| formula | system | theory | remark | result |
|---|---|---|---|---|
| interstitial Se inside the layer in free-standing monolayer 2H-WSe2 | - | r2SCAN+rVV10 with spin–orbit coupling | the same atoms are lower as another defect; such values missed their lab check | transition level above valence band (0/-1) 1.40 eV; transition level below conduction band (0/-1) 0.01 eV; transition level relative to the vacuum level (0/-1) -3.69 eV |
| shorted metal/Ga0.67Sc0.33N/metal structure ((0001)-oriented wurtzite film, Ti(0001) electrodes) | 8 cation planes thick, ordered alloy with zigzag chains of the rarer cation, hcp Ti strained to fit the film, single domain, planes counted from the interface that the polarization points away from | r2SCAN+rVV10 | not checked against measurements; an electrode reconstructed; an interface reacted | density of states at the Fermi level in cation plane 1 0.16 per eV per cation; density of states at the Fermi level in cation plane 2 0.013 per eV per cation; density of states at the Fermi level in cation plane 3 0.0013 per eV per cation; density of states at the Fermi level in cation plane 4 0.00034 per eV per cation; density of states at the Fermi level in cation plane 5 0.0012 per eV per cation; density of states at the Fermi level in cation plane 6 0.010 per eV per cation |
| polar dissociation of an isolated NbOF molecule to NbO⁺ and F⁻ by electron impact | - | ωB97M-V//ωB97X-D3(BJ) | not checked against measurements | thermochemical threshold energy at 0 K 9.50 eV |
| a-SiCN:H with 21 at.% H (modeled as Si46N32C26H28) | reaction Si-H + NH3 → Si-NH2 + H2 of one molecule with one Si-H bond, cleavage of one 1.49 Å bond chosen for a low-lying transition state, between an attacked Si bonded to 1 H and 3 C and a leaving H bonded to 1 Si | r2SCAN+rVV10 | this method missed its lab check on reaction energies; the glass is a bond-switching model; this glass's gap and easiest reactions may be those of defects | free energy of reaction (each gas at 1 bar, with the by-product removed to the gas, 25 °C) -0.63 eV; free energy of reaction (each gas at 1 bar, with the by-product removed to the gas, 400 °C) -0.55 eV; free energy of reaction (each gas at 1 bar, with the by-product removed to the gas, 900 °C) -0.49 eV |
| amorphous In-Ga-O with In:Ga = 1:1 | In atom (neighbours O at 2.05, 2.07, 2.08, 2.21 and 2.23 Å; nearest metal In at 2.94 Å; 4.87 Å from the defect) at an O vacancy holding two H (charge +1; as H2; the missing O was bonded to 1 In and 2 Ga; nearest metals Ga at 1.8 Å, In at 2.1 Å, Ga at 3.0 Å, Ga at 3.0 Å and Ga at 3.2 Å) | LAK on r2SCAN geometries | not checked against measurements; a learned potential made the glass; it may ionize in a larger cell; the isotropic part lacks core polarization; this form is never the stable one in HSE06 | isotropic ¹¹⁵In hyperfine coupling 146 MHz; principal ¹¹⁵In hyperfine value (smallest in size) 143 MHz; principal ¹¹⁵In hyperfine value (middle in size) 143 MHz; principal ¹¹⁵In hyperfine value (largest in size) 152 MHz |
| cluster of 2 Mn atoms on the bare AlN(10-10) surface | energetically best arrangement flat on the substrate | r2SCAN+rVV10 | the program warned about an electronic state | shortest Mn-Mn distance within the cluster 3.11 Å; shortest distance to a surface N atom 2.14 Å; net Bader charge on the cluster 1.27 e; net Hirshfeld spin moment on the cluster 8.8 μB; adhesion energy against the free cluster frozen in this shape (positive if bound) 4.77 eV |
| Σ25 (430)[001] symmetric tilt grain boundary in rock-salt TiN | - | DFT-r2SCAN | not checked against measurements | work of separation to the crystal's plain, relaxed faces 3.39 J/m²; work of cleaving the perfect crystal on the boundary's planes 5.32 J/m² |
| Pd_5 adsorbed on the (2×2) O(hcp)/Ru(0001) surface at 0.25 ML O coverage | energetically best arrangement flat on the substrate | r2SCAN+rVV10 | the slab's magnetism may be an artefact | shortest Pd-Pd distance within the cluster 2.72 Å; shortest distance to a surface Ru atom 2.61 Å; net Bader charge on the cluster -0.30 e; net Hirshfeld spin moment on the cluster 0.0 μB; adhesion energy against the free cluster frozen in this shape (positive if bound) 12.55 eV |